First-principles data

Crystal; Symmetry; Case; Method; Remark; Result
the first intermediate in the aqueous cleavage of the Ge-O bond of Ge(OH)3-OGe(OH)3 (a cluster model of GeO2) by acid hydrolysis with H3O⁺; -; "1 further explicit water, etchant at 1 mol/L, associative path; at this point: adduct"; ωB97M-V/SMD//B3LYP-D4; -; "Wiberg bond index of the Ge–O bond to the leaving group 0.71; q_IAO(central Ge) 1.76 e; charge of the departing O atom in the intrinsic atomic orbital basis -0.94 e"
InAlP2; P-4m2; interstitial Co; r2SCAN with HSE06 band edges; a lower state may be missing; "highest stable charge q 2 e; lowest stable net charge -1 e"
4H-SiC; -; carbon antisite on the silicon site next to a silicon-site vacancy, hexagonal and quasi-cubic Si sites, net spin 0 μB at charge 0 and 1 μB at charge -1, metastable configuration at charge -1; DD-r2SCAN; "the spin is unsure; may be a broken-symmetry spin state; such barriers missed their lab check, and real ones can be far lower"; non-radiative hole-capture barrier by Marcus theory, starting from charge state -1 1.45 eV
non-crystalline In–Ga–Zn oxide with [In]:[Ga]:[Zn] = 4:1:1; -; "O atom (bonded to 3 In; 3.64 Å from the defect) at an O vacancy holding one H (charge -1; as H on metal; the missing O was bonded to 4 In; nearest metals In at 1.8 Å, In at 2.1 Å, In at 2.5 Å, In at 2.5 Å and Ga at 3.4 Å)"; HSE06 on r2SCAN geometries; "such values missed their lab check; a learned potential made the glass; it may ionize in a larger cell; metals trap two of the electrons, and in HSE06 such forms are almost never as stable as charge +1; the sign means little, as η is near 1"; nuclear quadrupole coupling constant C_Q of ¹⁷O 3.18 MHz
c-In₂O₃; -; hafnium incorporated on the indium sublattice next to interstitial fluorine, charge +1, spin 1/2, on the In site with 6 O at a mean 2.19 Å, about C1 symmetry, nucleus: In with 6 O at 2.11 to 2.34 Å, 2.34 Å from the atom with the most spin; HSE06 hybrid DFT; a lower, rearranged state exists; "spin-up minus spin-down electron count in the atom's Voronoi cell -0.003 electrons; l = 0 projected spin population in the atom's PAW sphere -0.002 electrons; integrated p spin density inside the atomic PAW sphere -0.003 electrons"
monoclinic HfO₂(010) sandwiched between Mo(110) electrodes with 5.6 additional O atoms/nm²; -; "Mo atom (bonded to 1 O at 2.15 Å and 10 Mo at 2.56 to 3.19 Å; 2.2 Å from the defect's centre; in the electrode's outer plane) at an O vacancy (1.7 Å into the monoclinic HfO2(010) from the electrode's outer plane) in a stack"; PBEsol ΔSCF on r2SCAN geometries; "atoms' shifts narrowly missed their lab check; one small model of the interface"; "Mo 3d5/2 BE (vs. E_F, calibrated to one measured line) 227.97 eV; shift in the molybdenum 3d binding energy from its average in the interior of the electrode in the structure without the defect -0.21 eV; molybdenum 3d chemical shift excluding final-state screening, referred to the average photoemission line inside the electrode when the defect is not present -0.09 eV; final-state contribution to the Mo 3d core-level shift relative to the mean line inside the electrode without the defect -0.12 eV"
H-doped MgZnO₂ (Pmc2₁), 3.12% H_O, 1.3×10²¹ cm⁻³; -; ordered alloy, periodic array of neutral dopants, site beside 2 Mg and 2 Zn, at the undoped r2SCAN lattice, site symmetry m, no spin-orbit coupling; LAK on r2SCAN geometries; "the same calculation in HSE06 missed its lab check; another form is close in energy, and other methods may prefer it"; calculated change in the gap between the host-like VBM and CBM on doping 0.232 eV
non-crystalline In–Ga–Zn oxide with [In]:[Ga]:[Zn] = 10:1:1; -; "In atom (bonded to 6 O; 3.30 Å from the defect) at interstitial H (charge +1; as a hydroxyl; nearest metals In at 2.7 Å, In at 2.7 Å, In at 2.9 Å, Zn at 3.1 Å and In at 3.1 Å)"; LAK on r2SCAN geometries; "such values missed their lab check, which had only other elements; a learned potential made the glass"; ¹¹⁵In quadrupolar coupling constant C_Q -167 MHz
a-InGaZnO₄ model prepared by cooling at 3 K/ps; -; "O atom (bonded to 1 In and 3 Zn; 3.12 Å from the defect) at an O vacancy holding two H (charge 0; as two H on metals; the missing O was bonded to 2 In and 2 Zn; nearest metals In at 2.0 Å, Zn at 2.0 Å, Zn at 2.2 Å, In at 2.7 Å and Ga at 3.3 Å)"; r2SCAN meta-GGA; "not checked against measurements; a learned potential made the glass; with the core hole its sign may differ"; "O 1s XPS binding energy shift (initial-state approximation) referenced to the mean of all O sites in the defect-free film -0.28 eV; O 1s BE shift (initial state only, same atom, defective minus pristine) -0.27 eV"
outward diffusion of C at the Mo(111) surface; -; 1.9 C atoms/nm², from its most stable site 2.15 to 4.3 Å deep to that up to 2.15 Å deep; r2SCAN+rVV10 + harmonic transition-state theory on rescaled rev-vdW-DF2 geometries and vibrations; the same calculation in rev-vdW-DF2 missed its lab check; "log₁₀[k(200 °C)/s⁻¹] -5.2; log₁₀[k(300 °C)/s⁻¹] -2.0; log₁₀[k(400 °C)/s⁻¹] 0.3"
zinc-blende InP; F-43m; Sb on In's site, net spin 0 μB at charge +2 and 1 μB at charge +1; r2SCAN + one-dimensional multiphonon theory with HSE06 coupling; "from an extrapolated curve; such values missed their lab check badly, and real capture can be far faster"; direct multiphonon-emission cross section for conduction-band electron capture at 300 K, q = +2 2.4e-13 cm²
SiO₂ (amorphous, surface OH: 4.1 nm⁻²); -; "band of the Si-O stretch of OH bonded to Si (mixed with the motion of the slab's own bonds; the higher in wavenumber of 2 such; 4 modes per cell) at the reacting site before the step O-H* + O-MoOCl3* → (O)2MoOCl2* + HCl (earlier: MoOCl4 binds at O-H and loses Cl as HCl), computational cell 1.5 nm² in area"; rev-vdW-DF2; one small patch, and a learned potential made the glass; average interatomic distance in the bonds that stretch 1.614 angstrom
antipolar Pbca-Hf₀.₅Zr₀.₅O₂ with 1.56% O-site vacancies that are not charge-compensated; -; coherent with the (001) plane of the polar phase at +2% biaxial strain, in its own most stable orientation, one SQS supercell (Hf₁₆Zr₁₆O₆₃); DFT-LDA; not checked against measurements; "minimum pseudocubic lattice parameter 4.882 angstrom; intermediate pseudocubic lattice constant 5.097 angstrom; longest edge of the pseudocubic cell 5.301 angstrom"
CH3CH(CH3)OH adsorbed on Rh(111) precovered with 1.9 (EtCp) per nm²; -; 1.57 nm² cell; optB88-vdW//rev-vdW-DF2; the same calculation in rev-vdW-DF2 missed its lab check on clean surfaces; energy of adsorption (negative = exothermic) -0.83 eV
Ga-Zn-O in the amorphous phase (Ga:Zn at. ratio 1:2); -; "O atom (neighbours Ga at 1.83 Å (which has 4 O), Zn at 1.88 Å (4 O), Zn at 1.92 Å (4 O); 3.75 Å from the defect) at an O vacancy (charge +2; the missing O was bonded to 1 Ga and 2 Zn; nearest metals Zn at 2.4 Å, Ga at 2.4 Å, Zn at 3.0 Å, Zn at 3.2 Å and Zn at 3.5 Å), 1 eV broadening, energies calibrated against the measured ZnO peak"; LAK with a full core hole on r2SCAN geometries; "such values missed their lab check; a learned potential made the glass"; "rising-edge energy at 0.25 Mb in the O K-edge absorption spectrum 531.90 eV; O K-edge XAS centroid (528–548 eV) 538.65 eV; energy of the 1st of 3 peaks in the oxygen K-edge X-ray absorption spectrum 536.5 eV; O K-edge absorption peak energy (2nd of 3 peaks) 539.1 eV; energy of the 3rd of 3 peaks in the O K-edge XAS spectrum 544.8 eV"
HfSiO₄; No. 141; antimony incorporated on the hafnium sublattice, charge 0, spin 1/2, about D2d symmetry, nucleus: Si with 4 O at 1.62 to 1.63 Å, 3.63 Å from the atom with the most spin, mean of 4 alike; DD-PBE0 on HSE06 geometries; this charge is never the stable one; spin-up minus spin-down electron count in the atom's Voronoi cell 0.005 electrons
nitrogen- and chlorine-codoped monoclinic ZrO₂, space group P21/c, with N on 3.12% and Cl on 3.12% of anion sites; -; variable-cell relaxation to zero stress, Zr₃₂O₆₀N₂Cl₂ supercell; DFT-LDA; not checked against measurements; "minimum pseudocubic lattice parameter 5.119 angstrom; intermediate pseudocubic lattice constant 5.225 angstrom; longest edge of the pseudocubic cell 5.234 angstrom"
fluorinated m-ZrO₂(-111) with 18.0 F/nm²; -; ligand transfer F* + SiBr4 → Br* + SiFBr3, which hands Br to a top Zr atom (originally bonded to 5 F and 3 O), periodic surface cell, 1.33 nm² in area; HSE06-D3(BJ)//r2SCAN+rVV10; "r2SCAN+rVV10 missed its lab check on barriers; no saddle was found; the product has a lower form; the starting site has a lower form; the surface is metastable, as it has a lower form"; "ΔE‡ relative to the adsorbed state 1.31 eV; highest overall barrier between any state and a later state, with the desorption step counted 1.31 eV"
the gas-phase ligand exchange W(CH3)6 + AlH3 → WH(CH3)5 + AlH2(CH3); -; -; CCSD(T)//ωB97X-D3(BJ); not checked against measurements; enthalpy change from reactants to products at 298 K -43.4 kJ mol⁻¹
p(2×2) asymmetric-dimer phase of clean Si₀.₅Ge₀.₅(100); -; Si atom (bonded to 2 N and 2 C) of intact adsorbed SiMe2(NMe2)2, surface concentration Γ = 0.82 nm⁻²; r2SCAN on r2SCAN+rVV10 geometries; "one random arrangement of the alloy; at best metastable, as a reacted form is lower"; "initial-state Bader charge of Si (no core hole) 2.90 e; q_Bader(Si) with the core hole (hole charge included) 2.26 e; adsorbate Bader electron gain in the core-hole state (overstates charge transfer) 0.16"
(110) face of bare tantalum; -; ordered monolayer of the carboxylic acid C13H23F3O2 (R-COOH → RCOO* + ½ H2, R = 12,12,12-trifluorododecyl), coverage 4.35 molecules nm⁻², 1 per surface cell; optB88-vdW on rev-vdW-DF2 geometries; "not checked against measurements; noisy by about 0.05 eV"; substrate workfunction (WF) before SAM deposition 4.99 eV
GaN; -; calcium incorporated on the gallium sublattice next to tin incorporated on the gallium sublattice, charge 0, atom: N with 2 Ga at 1.91 Å, 1 Sn at 2.00 Å and 1 Ca at 2.26 Å, 2.0 Å from the defect; PBEsol ΔSCF on r2SCAN geometries; such values missed their lab check; ΔBE(N 1s) vs. defect-free bulk -0.36 eV
elementary step Si₂H₆* → 2 SiH₃* on a Mo₃Si(110) slab with Si termination and 3.0 CO/nm² precoverage; -; slab area 1.35 × 10⁻¹⁴ cm² per cell; harmonic transition-state theory on optB88-vdW//rev-vdW-DF2; "the same calculation in rev-vdW-DF2 missed its lab check on clean surfaces' barriers; an adsorbate has partly split"; "log10 k_fwd (s⁻¹) at 200 °C 11.1; log10 k_fwd (s⁻¹) at 300 °C 11.4; log10 k_fwd (s⁻¹) at 400 °C 11.6"
beta-Ga2O3; C2/m; Hf on Ga's site next to a vacancy of Ga, on the Ga site with 4 O neighbours at a mean 1.84 Å and the Ga site with 4 O neighbours at a mean 1.84 Å, net spin 2 μB at charge +2 and 1 μB at charge +1; HSE06 hybrid DFT; "one charge is never the lowest (negative U); the pair isn't bound at some charges; such values missed their lab check"; "Franck–Condon energy E_FC in final charge state +2, from the ground-state geometry of initial charge state +1 1.45 eV; Franck–Condon energy E_FC in final charge state +1, from the ground-state geometry of initial charge state +2 2.55 eV"
(001)-oriented polar orthorhombic HfO₂ (space group Pca2_1) between short-circuited (110)-oriented tungsten electrodes; -; 8 cation planes thick, bcc W strained to fit the film, abrupt single-domain model, polarization counted from cubic fluorite, with 1/2 O added and 1/2 H added for each outermost cation at its top interface, polarized away from the top interface, planes counted from the interface that the polarization points away from; r2SCAN+rVV10; not checked against measurements; out-of-plane component of the cation–anion relative polar displacement for cation layer 7 0.31 angstrom
MoF₅* → MoF₄* + F* on the Si-terminated tetragonal MoSi₂(112) surface with 3.2 N(CH₃)₂/nm² preadsorbed; -; slab area 1.24 × 10⁻¹⁴ cm² per cell; rev-vdW-DF2; "this method missed its lab check on clean surfaces' barriers; an adsorbed state may be short-lived; it may split as it lands; no saddle, as the path falls straight to the products; further bonds break past the saddle"; top of the proposed energy profile, referenced to the adsorbed reactant 0.18 eV
Ir(CH₂CHCH₂)(CO)₃(a) → Ir(CH₂CHCH)(CO)₃(a) + H(a) on the Ir(211) surface with a preadsorbed oxygen density of 7.7 atoms/nm²; -; slab area 1.82 × 10⁻¹⁴ cm² per cell; rev-vdW-DF2; "this method missed its lab check on clean surfaces' barriers; a lower path, on which other bonds change too, may exist; the path may rise further; only an estimate, as no saddle converged"; transition-state level on the energy profile, with the gas-phase reactant as zero -1.39 eV
Ga dangling bond (backed by two As and one O) with an added S near the Al₂O₃/cation-terminated In₀.₅Ga₀.₅As(001) interface; -; 0.4 Å into the In₀.₅Ga₀.₅As from interface 1, its upper cation-terminated (001) face against Al₂O₃; HISS; "one site in one model; the site was built around H, so may be tight; a lower structure may be missing; the passivant also bonds to other atoms; not checked against measurements"; "binding energy of S relative to a free S atom (positive if bound), charge state +1 before and after binding 3.35 eV; binding energy of S relative to a free S atom (positive if bound), charge state 0 before and after binding 3.21 eV; binding energy of S relative to a free S atom (positive if bound), charge state -1 before and after binding 4.43 eV; sulfur binding energy referenced to the free atom (Fermi energy at the In₀.₅Ga₀.₅As valence-band maximum, positive if favourable) 3.35 eV; energy gain on capture of a neutral S atom from vacuum (Fermi level at the centre of the In₀.₅Ga₀.₅As gap, positive if exothermic) 3.35 eV; binding energy with respect to free atomic sulfur for a Fermi level at the In₀.₅Ga₀.₅As conduction-band edge (positive means favourable) 3.92 eV"
SiClI₃ + HI → SiI₄ + HCl (gas-phase protonolysis); -; -; transition-state theory with Eckart tunneling on ωB97M-V//ωB97X-D3(BJ); this method missed its lab check on rates; "log10 of the per-collision reaction probability at 100 °C in the high-pressure limit -29.6; log10 of the per-collision reaction probability at 200 °C in the high-pressure limit -24.2; log10 of the per-collision reaction probability at 300 °C in the high-pressure limit -20.7; log10 of the per-collision reaction probability at 400 °C in the high-pressure limit -18.2"
GaEt3 adsorbed on chlorinated rutile TiO2(110), with 2.6 terminal Cl and 2.6 bridging Cl per nm²; -; non-dissociative adsorption, θ = 0.87 nm⁻²; ωB97M-V//r2SCAN+rVV10; "not checked against measurements; depends on the slab's thickness; at best metastable, as a reacted form is lower in r2SCAN+rVV10"; adsorption energy, defined as E(adsorbate/surface) − E(surface) − E(free adsorbate) -1.25 eV
Ni3Si; Pm-3m; Ar trapped at a vacancy of Ni, Ar next to 11 Ni and 1 Si, one Si atom moved from its own site to a site of Ni, including the vacancy's formation, Ar taken from Ar gas, removed Ni referred to the pure element; r2SCAN+rVV10 on rescaled r2SCAN geometries; not checked against measurements; "solution energy E_sol excluding zero-point energy 8.67 eV; energy of dissolution (r2SCAN ZPVE included) 8.71 eV"
hexagonal La₂O₃; -; cobalt incorporated on the lanthanum sublattice, overall spin moment 5 μB when the defect charge is +3, 6 μB when it is +2; HSE06 hybrid DFT; "the same atoms are lower as another defect; may be a broken-symmetry spin state; the spin is unsure"; "configuration-coordinate difference ΔQ between the q = +3 and q = +2 equilibrium geometries 4.51 amu^½ Å; peak atomic displacement for the +3/+2 charge-state pair 0.43 angstrom"